Computed values

Calculations on the reaction H* + H* → H2(g) (recombinative desorption) at the two atoms of one dimer (Si-H and Si-H) on H-covered 2×1 Si0.5Ge0.5(001) surface (periodic surface cell, 2.46 nm²) with r2SCAN+rVV10 (remark: one random arrangement of the alloy) yield a zero-point correction to the activation barrier of -0.10 eV and a zero-point correction to the reaction energy (to the separated products) of -0.16 eV.
With r2SCAN+rVV10, we obtain for the etch step (*O)SiF3 + HF(g) + NH3(g) → *OH + NH3(g) + SiF4(g) (HF breaking the last Si-O back bond, with NH3 as the proton's relay; once the site has reacted with 1 HF) on amorphous SiO2 with 4.1 × 10¹⁴ F atoms/cm² (Si center with bond distances of 1.56, 1.57 and 1.57 Å to F and 1.61 Å to O before reaction, 1.61 Å bond cleaved, 1.45 nm² simulation cell) (remark: a lower adsorbed state, with the proton already passed, may exist; one patch of a glass that a learned potential made; one site of one small amorphous model; the saddle covers only a later part of the step; the surface is metastable, as it has a lower form) a zero-point correction to the activation barrier (from the adsorbed state) of 0.03 eV.
Calculations on the reaction Si-H* + Ti(NMe2)4 → Si-Ti(NMe2)3* + HNMe2 (ligand exchange on a hydrogen-ended surface) on H-saturated Si(100)-(2×1) dimer surface, one H per dimer atom (periodic surface cell, 1.18 nm²) with r2SCAN+rVV10 yield a zero-point correction to the activation barrier (from the adsorbed state) of -0.03 eV, a zero-point correction to the transition-state energy (relative to the separated reactants) of -0.02 eV, a zero-point correction to the adsorption energy before reaction of 0.01 eV and a zero-point correction to the reaction energy (from the separated reactants to the separated products) of 0.10 eV.
Calculations on the reaction O-Hf(NMe2)3* → O-HfH(NMe2)2* + MeN=CH2 (β-hydride elimination; following O-H* + Hf(NMe2)4 → O-Hf(NMe2)3* + HNMe2; the grafted Hf is bonded to two O of the surface) on hydroxylated monoclinic HfO2(-111) with 2.3×10¹⁴ cm⁻² terminal and 2.3×10¹⁴ cm⁻² bridging OH groups (periodic surface cell, 1.31 nm²) with r2SCAN+rVV10 (remark: the saddle may be that of another motion) yield a zero-point correction to the activation barrier of -0.12 eV.
Calculations on the reaction SiH4(g) → SiH3* + H* (dissociative adsorption; SiH3 goes to the P atom and H to the Ga atom) at the two atoms of one dimer (bare Ga and bare P) on clean GaP(001)-(2×4) with surface heterodimers (periodic surface cell, 2.36 nm²) with r2SCAN+rVV10 yield a zero-point correction to the activation barrier (from the adsorbed state) of -0.03 eV, a zero-point correction to the transition-state energy (relative to the separated reactants) of 0.01 eV, a zero-point correction to the adsorption energy before reaction of 0.04 eV and a zero-point correction to the reaction energy (from the separated reactants to the product) of 0.03 eV.
With r2SCAN+rVV10, we obtain for the reaction SiCl2(g) + Cl* → SiCl3* (insertion in a surface bond) at a surface Ge atom on Ge(001)-(2×1)-Cl surface (periodic surface cell, 2.56 nm²) a zero-point correction to the activation barrier (from the adsorbed state) of 0.00 eV, a zero-point correction to the transition-state energy (relative to the separated reactants) of 0.02 eV, a zero-point correction to the adsorption energy before reaction of 0.01 eV and a zero-point correction to the reaction energy (from the separated reactants to the product) of 0.07 eV.
With r2SCAN+rVV10, we obtain for the reaction SiH2Cl2(g) → SiHCl2* + H* (dissociative adsorption) at the two atoms of one dimer (bare Si and bare Si) on clean Si0.75Ge0.25(001)-2×1 (2.41 nm² cell) (remark: one random arrangement of the alloy) a zero-point correction to the activation barrier (from the adsorbed state) of -0.02 eV, a zero-point correction to the transition-state energy (relative to the separated reactants) of -0.01 eV, a zero-point correction to the adsorption energy before reaction of 0.01 eV and a zero-point correction to the reaction energy (from the separated reactants to the product) of 0.02 eV.
With r2SCAN+rVV10, we obtain for the etch step (*N)2(*NH)Si(SH) + HF(g) → (*N)2(*NH)SiF + H2S(g) (HF replacing SH) on β-phase Si3N4 (0001) surface functionalized with NH2 at 6.0 groups/nm² and NH at 6.0 groups/nm² (supercell cross-section 1.50 nm²) a zero-point correction to the activation barrier (from the adsorbed state) of -0.02 eV, a zero-point correction to the transition-state energy (relative to the separated reactants) of 0.04 eV, a zero-point correction to the adsorption energy before reaction of 0.06 eV and a zero-point correction to the reaction energy (from the separated reactants to the separated products) of -0.03 eV.
With r2SCAN+rVV10, we obtain for the reaction B2H6(g) → BH3* + BH3(g) (dissociative adsorption) at the two atoms of one dimer (bare Si and bare Si) on otherwise H-covered Si(001)-2×1, with one Sb atom just under the site (2.36 nm² cell) (remark: the saddle covers only part of the step) a zero-point correction to the activation barrier (from the adsorbed state) of -0.11 eV and a zero-point correction to the transition-state energy (relative to the separated reactants) of -0.09 eV.
Calculations on the reaction P (adatom) + As (top layer) → P (top layer) + As (adatom) (an adatom's exchange into the top layer) on clean AlAs(110) (1.36 nm² cell) with r2SCAN+rVV10 yield a zero-point correction to the activation barrier of -0.01 eV and a zero-point correction to the reaction energy of 0.01 eV.
Calculations on the reaction Si2H6(g) → Si2H5* + H* (dissociative adsorption; Si2H5 goes to the C atom and H to the Si atom) at the two atoms of one dimer (bare Si and bare C) on clean Si(001)-2x1 (periodic surface cell, 2.36 nm²) with r2SCAN+rVV10 yield a zero-point correction to the activation barrier (from the adsorbed state) of -0.01 eV, a zero-point correction to the transition-state energy (relative to the separated reactants) of 0.02 eV, a zero-point correction to the adsorption energy before reaction of 0.02 eV and a zero-point correction to the reaction energy (from the separated reactants to the product) of 0.06 eV.
Calculations on the reaction H* + H* → H2(g) (recombinative desorption) at neighbouring atoms of two dimers in one row (Ge-H and Ge-H) on otherwise clean Ge(001)-2×1, with one P atom as the first atom's partner in its dimer (2.56 nm² cell) with r2SCAN+rVV10 yield a zero-point correction to the activation barrier of -0.10 eV and a zero-point correction to the reaction energy (to the separated products) of -0.14 eV.